DFT results

formula & space group & functional & cell volume per atom [Å3/atom] \\
\hline
tetragonal MgHgSi$_2$N$_4$ & I$\bar{4}$ & r2SCAN meta-GGA & 11.4 \\